crystal & space group & case & functional & work function φ [eV] & expt. \\
\hline
HfNbAl$_6$ & C2/m, no. 12 & (010) surface plane, 5.8 Å thick film & DFT-r2SCAN & 4.4 & - \\
ZrSi$_2$ & Cmcm, no. 63 & (001) surface plane, 7.4 Å thick film & DFT-PBE & 4.3 & ZrSi2 (Cmcm): work function 3.9 eV (approximate mid-value of reported values) \\